Calculated properties

free-standing (001) slab of monoclinic (P21/c) HfO2 with 6 cation layers, p(2×1), clean surfaces, 1 substitutional Nb at Hf sites with 1 N at O sites per 53 Å² cell, dopants in the surface cation layer / LDA on r2SCAN+rVV10 geometries (remark: the same calculation in r2SCAN+rVV10 missed its lab check) / Nb segregation energy relative to the central layer of the film, negative for favorable segregation -0.885 eV per Nb
WSi2 (I4/mmm), 0.2 at% Si above stoichiometry / r2SCAN + transition-state theory with r2SCAN vibrations (remark: this method missed its lab check on diffusion in compounds; a lower path may exist; may not be converged with the cell's size) / activation energy for net-transport (non-tracer) diffusion of W along the c axis at 300 °C 7.64 eV / log10 D_W (cm²/s) at 100 °C, ∥ c, net transport, not tracer -104.4 / log10 D_W (cm²/s) at 300 °C, ∥ c, net transport, not tracer -68.6 / log10 D_W (cm²/s) at 400 °C, ∥ c, net transport, not tracer -58.6 / c-axis diffusion prefactor D_0 for net mass transport of W (non-tracer) 0.04 cm²/s / activation volume for net-transport (non-tracer) diffusion of W along the c axis 0.31 atomic volumes
gas-phase oxidative-addition TS for MoI4 + Si2H6 → Mo(SiH3)2I4, singlet pathway, elementary step 1 of 2 / ωB97X-V (remark: spin-contaminated) / Si···Si separation for the bond broken by the reaction 2.35 angstrom / Mayer BO for the Si-Si bond that undergoes cleavage 0.89 / Mo-Si distance, shorter of the reaction's new bonds 3.04 angstrom / Mayer bond order of the shorter Mo-Si bond formed in the reaction 0.24 / Mo···Si separation for the longer bond made in the reaction 3.45 angstrom / Mayer bond order (MBO) of the longer Mo–Si bond made in the reaction 0.11
a-In-Zn-O (cation ratio In:Zn = 2:1), H atom (neighbours In at 1.87 Å (which has 3 O), In at 2.28 Å (5 O), In at 2.43 Å (5 O); nearest O at 2.59 and 2.70 Å) at an O vacancy holding two H (charge 0; as two H on metals; the missing O was bonded to 4 In; nearest metals In at 1.7 Å, In at 2.4 Å, In at 2.4 Å, In at 2.8 Å and Zn at 3.7 Å) / LAK on r2SCAN geometries (remark: such values missed their lab check, which had only other elements; a learned potential made the glass; includes a lasting rearrangement of the glass) / C_Q (e²qQ/h) of ²H 0.041 MHz / EFG asymmetry parameter η 0.16
Al4Sb3As (P-43m), F substitutional on Sb, atomically ordered alloy / r2SCAN+rVV10 (remark: may be far off, from a poor partition) / Q_Bader(F), q = +2 -0.98 e / Q_Bader(F), q = 0 -1.00 e / Q_Bader(F), q = -2 -1.01 e
HfZrO4 (Pc), missing O atom next to a Sc substitutional on Hf, polar orthorhombic phase, Hf and Zr in alternate (001) planes, charge +2, spin 1/2, on the O site with 2 Hf and 1 Zr at a mean 2.11 Å, about C1 symmetry, nucleus: Hf with 7 O at 2.06 to 2.26 Å, 3.16 Å from the atom with the most spin / DD-PBE0 on HSE06 geometries / integrated spin magnetization in the atom's Voronoi volume -0.004 electrons
amorphous Ga-Zn oxide (Ga:Zn = 1:5), Zn atom (bonded to 4 O; 3.23 Å from the defect) at an O vacancy holding one H (charge -1; as H on metal; the missing O was bonded to 1 Ga and 2 Zn; nearest metals Ga at 1.5 Å, Zn at 1.5 Å, Zn at 1.9 Å, Zn at 3.1 Å and Zn at 3.2 Å) / DFT-r2SCAN (remark: such values missed their lab check; a learned potential made the glass; it may ionize in a larger cell; metals trap two of the electrons, and in HSE06 such forms are almost never as stable as charge +1; the sign means little, as η is near 1) / C_Q(⁶⁷Zn) -23.6 MHz / EFG asymmetry parameter η 0.92
reaction Ti(N(CH3)2)3(Cp)* → Ti(CH3NCH2)(N(CH3)2)2(Cp)* + H* on Si/Ti-terminated C54-TiSi2(131) (axes a < b < c) / optB88-vdW//rev-vdW-DF2 (remark: this method puts whole depositions too far uphill; an adsorbate's ring lies on the surface, and has nearly left its metal; a bond is so stretched that an adsorbate may be little more than its pieces) / reaction energy relative to isolated adsorbed species, without coadsorbate interactions -0.38 eV
sphalerite-type ZnS(110) with a 2:1 mix of molecular and dissociated (SH + H) H2S, totaling one molecule per surface Zn, loss peak (mostly the scissor of SH2 bonded to Zn; the lower in wavenumber of 2 such) in the infrared difference spectrum (after less before, reacting groups only, field normal to the surface, 20 cm-1 line width) of the step S-H* + MoO2Cl2 → S-MoO2Cl* + HCl, supercell cross-section 1.2 nm² / r2SCAN+rVV10 (remark: not checked against measurements; the product may have lower forms) / IR band strength lost per cell, taken as that of one line with the same peak amplitude 1.9 km/mol
AlN(0001), with three F for every four top Al atoms, surface Al atom (bonded to 3 N and F; 1.8 Å below the adsorbate-free surface's top heavy atom) beside intact adsorbed InMe3, coverage 1.00 per nm² / r2SCAN ΔSCF on r2SCAN+rVV10 geometries (remark: its lab check passed, but had no case like this; the slab has an unscreened polarization field; partly dissociated, with a bond stretched by over 18%; the slab's own field lowers the top's lines by roughly 0.55 eV against the substrate's; its calibration, in a metal, may not carry over; at best metastable, as a reacted form is lower; a bond of the surface opens) / Al 2p3/2 BE (vs. E_vac of the adsorbate-free surface, one-point calibration to experiment) 80.92 eV
Al(EtCp) adsorbed on Al-terminated Ni2Al3(10-11) / r2SCAN+rVV10//rev-vdW-DF2 (remark: the same calculation in rev-vdW-DF2 missed its lab check on binding energies) / Gibbs adsorption energy within the harmonic approximation at 200 °C and 10 Pa -0.79 eV / Gibbs adsorption energy within the harmonic approximation at 300 °C and 10 Pa -0.53 eV / Gibbs adsorption energy within the harmonic approximation at 400 °C and 10 Pa -0.26 eV
interstitial H in amorphous Sn-Zn-O with an Sn/Zn atomic ratio of 1/2, site-averaged / DFT-HSE06 (remark: a learned potential made the glass; not checked against measurements; only 6 of 18 sites gave a value; in r2SCAN it would probably ionise first at some sites) / lowest E_b, metal-bound H → OH, single hop, charge -1 0.86 eV
gaseous Fe(CO)3(N2), name: tricarbonyl(dinitrogen)iron / binary-encounter-Bethe (BEB) theory on G0W0 levels//ωB97X-D3(BJ) (remark: not checked against measurements) / total ionisation cross section σ_ion for 50 eV electrons 14.1 Å² / total ionisation cross section σ_ion for 70 eV electrons 15.8 Å² / total ionisation cross section σ_ion for 100 eV electrons 16.4 Å² / total ionisation cross section σ_ion for 200 eV electrons 14.4 Å² / total ionisation cross section σ_ion for 500 eV electrons 9.28 Å² / total ionisation cross section σ_ion for 1000 eV electrons 5.85 Å²
monoclinic HfO2 (P21/c), Si on Hf's site next to interstitial Cu, charge +2, C1 symmetry / DFT-r2SCAN / defect bond length d_Si-O (shortest) 1.659 angstrom / net μ_spin 1 Bohr magnetons
O-adsorbed Pd(111) (θ = 11.4 O/nm², initially adsorbate-free surface), removal of one surface atom as Pd(g), 0.79 nm^2 surface supercell / rev-vdW-DF2//r2SCAN+rVV10 (remark: not checked against measurements; a rebuilt layer, which a real surface needn't reach; an upper bound; its electronic state is in doubt; r2SCAN+rVV10's magnetism here may be an artefact) / removal energy of the most easily removed site found, with surface species providing any ligands 4.36 eV
InSb (F-43m) with Hg on 3.12% of the In sites (4.5×10²⁰ cm⁻³), periodic array of neutral dopants, at the undoped r2SCAN+rVV10 lattice, no spin-orbit coupling / TASK on r2SCAN geometries (remark: the same calculation in HSE06 missed its lab check) / calculated dopant-induced band-gap change ΔE_g between host-derived band edges -0.065 eV
alpha-Al2O3, Si substitutional on Al next to a Ge substitutional on Al, charge -1, spin 1/2, about C3 symmetry, nucleus: Al with 6 O at 1.87 to 2.07 Å, 2.87 Å from the atom with the most spin / DFT-HSE06 (remark: this charge is never the stable one; the isotropic part lacks core polarization) / a_iso(²⁷Al) 40.0 MHz / axial part b of the aluminum-27 hyperfine interaction (A∥ = A_iso + 2b) 5.59 MHz
Si_C defect near the SiO2/4H-SiC interface, polar-face model 3, 5.8 Å from interface 2 toward the 4H-SiC bulk, C face (000-1) of 4H-SiC in contact with SiO2, Si-coordinated site, CN = 4 / DFT-r2SCAN (remark: one site in one model; one charge is only metastable; the same calculation in HSE06 missed its lab check) / (+2/+1) charge transition level above the VBM of 4H-SiC -0.30 eV
HfSi2 (Cmcm), free-standing 1.89 nm thick (110) film, 32 atomic layers, both faces Si-terminated and cut 0.38 Å above the next Si layer, 300 K, current along [1-10] / RPBE on rescaled r2SCAN geometries (remark: not checked against measurements) / ballistic electrical conductance per unit width with a rigid -0.2 eV shift of the Fermi level 3.77 G₀/nm / ballistic electrical conductance per unit width with a rigid -0.1 eV shift of the Fermi level 4.19 G₀/nm / ballistic electrical conductance per unit width with a rigid +0.1 eV shift of the Fermi level 3.62 G₀/nm / ballistic electrical conductance per unit width with a rigid +0.2 eV shift of the Fermi level 3.97 G₀/nm
pristine In0.5Ga0.5As(110), C atom (bonded to H and 2 C; one of 3 alike) of intact adsorbed pyridine, adsorbed at an areal density of 0.69/nm² / r2SCAN on r2SCAN+rVV10 geometries (remark: the alloy is an ordered stand-in) / ground-state Bader charge of C 0.02 e / max–min spread in initial-state C 1s chemical shifts among like atoms 0.27 eV
H-covered 4H-SiC(11-20) (bare starting surface, 22.4 H nm⁻²), removal of one surface atom as CH4(g), 1.07 nm^2 surface supercell / HSE06//r2SCAN+rVV10 (remark: not checked against measurements; a rebuilt layer, which a real surface needn't reach; an upper bound) / removal energy of the most easily removed site found, with surface species providing any ligands 2.94 eV
bare TiN(100), surface Ti atom (bonded to H and 5 N; 0.1 Å above the adsorbate-free surface's top heavy atom; one of 2 alike) beside the adsorbed product of the step B2H6 → H* + B2H5* (B2H6 dissociates at its B-H bond), coverage 0.86 per nm² / PBEsol ΔSCF on r2SCAN+rVV10 geometries (remark: its lab check passed, but had no case like this; its calibration, in a metal, may not carry over; the product may have lower forms) / Ti 2p3/2 core-level binding energy relative to E_F (calibrated against one experimental peak) 454.89 eV
VSi2 (P6222), O_i diffusion / r2SCAN+rVV10 on rescaled r2SCAN geometries (remark: not checked against measurements; a lower path may have been missed; by separate channels that join only at a higher energy) / diffusion barrier in the (001) plane without zero-point correction 0.41 eV / ZPE-corrected (001) in-plane migration barrier (ZPE from r2SCAN) 0.38 eV
N vacancy near the interface of Si3N4 deposited on the polar faces of Al0.25Ga0.75N, cation-polar (0001) Al0.25Ga0.75N/Si3N4 interface #1, site 1.4 Å into Al0.25Ga0.75N / TASK (remark: one site in one model; a metastable level in HSE06; the same calculation in HSE06 missed its lab check) / ε(+3/+2) − E_VBM, Al0.25Ga0.75N 0.24 eV
Si32P4O74 model of phosphosilicate glass with one phosphorus atom per eight silicon atoms, reaction P=O + HCl → P(Cl)-OH of one molecule with one P=O bond, one site chosen for a low-lying TS, bond length 1.45 Å, attacked P neighbors: 4 O, double-bond O neighbors: 1 P / PBE0-D3(BJ) on r2SCAN+rVV10 geometries (remark: barely checked against measurements; the glass is a bond-switching model; probably about 0.2 eV too low, to judge by coupled cluster on molecules; the highest of 2 saddles) / energy of the transition state with respect to the separated reactants (free molecule and glass) 0.83 eV / energy barrier relative to the most stable pre-reaction complex at the bond 1.15 eV
amorphous mixed oxide of indium, gallium and zinc in the atomic proportions 5:1:3, Zn atom (bonded to 5 O; 3.78 Å from the defect) at interstitial H (charge -1; as H on metal; nearest metals Zn at 1.7 Å, In at 1.9 Å, Zn at 2.6 Å, In at 3.2 Å and In at 3.3 Å) / DFT-r2SCAN (remark: such values missed their lab check; a learned potential made the glass; usually not the lowest form at this charge; includes a lasting rearrangement of the glass) / C_Q(⁶⁷Zn) -7.4 MHz / EFG asymmetry parameter η 0.62
Ta2N (P-31m), Fe substitutional on N, lowest-energy inequivalent site, rich limits bounded by the elemental phases or spontaneous vacancy formation, competing compounds not considered / DFT-r2SCAN (remark: not checked against measurements) / Fe impurity formation energy in the Ta-rich limit, referenced to bulk Fe 3.55 eV / Fe impurity formation energy in the N-rich limit, referenced to bulk Fe 6.64 eV
Ga vacancy near the SiO2 interface on both polar faces of GaN, interface 2: N-polar GaN(000-1) against SiO2, site 3.9 Å into GaN with 4 N neighbours / DFT-HSE06 (remark: one site in one model; the defect moves or rebonds away from this site) / net spin polarization N↑ − N↓ in charge state +4 1 Bohr magnetons / shortest N–N internuclear distance across the vacancy with defect charge q = +4 1.26 angstrom / max. Hirshfeld spin per atom (N, q = +4) 0.76 Bohr magnetons
atomically adsorbed chlorine on PF3-covered CoSi2(111) (Si-terminated, initial PF3 coverage 1.8/nm²), cell cross-section 1.12 nm^2 / rev-vdW-DF2 (remark: this method missed its lab check on clean surfaces) / adsorbate binding energy (negative = attractive) -3.17 eV / coverage-induced change in adsorption energy from the clean surface (positive if weaker) 0.05 eV
pristine GaN(10-10), surface Ga atom (bonded to 3 N, and to O of the adsorbate; level with the adsorbate-free surface's top heavy atom) beside intact adsorbed AlMe2(OiPr), adsorbed at an areal density of 1.01/nm² / r2SCAN+rVV10 (remark: at best metastable, as a reacted form is lower) / min. Ga-N bond distance 1.86 angstrom / maximum bond distance r_max(Ga–N) 1.96 angstrom / r(Ga_surf–O_ads) 1.93 angstrom
isolated Pt adatom on strained Ta(110) (in-plane ε_xx = ε_yy = −3%) / r2SCAN+rVV10 (remark: this method missed its lab check on metal adatoms) / energy of adsorption from the free atom (negative for stable adsorption) -7.587 eV
gaseous La(iPr-fmd)3, name: tris(N,N'-diisopropylformamidinato)lanthanum / ωB97X-D3(BJ) / zero-point energy E_ZP 17.693 eV